Formula	Space group	Functional	Mean Bader charge (Sr) [e]	Mean Bader charge (As) [e]	Mean Bader charge (P) [e]
Sr6As3P	P21/c	r2SCAN+rVV10	1.39	-2.08	-2.10